{"formula": "Mn2FeSi", "sg": "I4/mmm", "case": "Bi at the Si position, sublattice concentration 1/8", "xc": "DFT-LDA", "remark": "doubtful: it includes the strain energy of another functional's geometry", "energy of substitution [eV]": 4.32}
{"formula": "ε-TaN", "sg": "P-62m", "case": "Ca at the Ta position (3-fold site), sublattice concentration 1/18", "xc": "PET-OMAD-S (machine-learned potential)", "energy of substitution [eV]": 1.67}
{"formula": "In3GaAs2Sb2", "sg": "Pmm2", "case": "Te at the Sb position, sublattice concentration 1/8", "xc": "optB88-vdW", "remark": "doubtful: it includes the strain energy of another functional's geometry", "energy of substitution [eV]": -0.40}
{"formula": "CaF2-type PtAl2", "case": "Ti at the Pt position, sublattice concentration 1/8", "xc": "SCAN", "remark": "doubtful: it includes the strain energy of another functional's geometry", "energy of substitution [eV]": 5.65}
{"formula": "thortveitite-type In2Ge2O7", "case": "Nb at the In position, sublattice concentration 1/6", "xc": "DFT (r2SCAN)", "energy of substitution [eV]": -0.73}
{"formula": "In4Al3Sb7", "sg": "Cm", "case": "Ge at the Sb position (site 5 of 7), sublattice concentration 1/21", "xc": "DFT (r2SCAN)", "remark": "doubtful", "energy of substitution [eV]": 0.83}
{"formula": "MgCd2Sn3O6", "sg": "P1", "case": "In at the Cd position (site 1 of 2), sublattice concentration 1/4", "xc": "r²SCAN+D3(BJ)", "energy of substitution [eV]": 0.72}
{"formula": "ScIn2GaN4", "sg": "R3m", "case": "Cd substituting for In (site 2 of 2), 1 in 8", "xc": "hybrid DFT (HSE06)", "remark": "doubtful: it includes the strain energy of another functional's geometry", "energy of substitution [eV]": 2.17}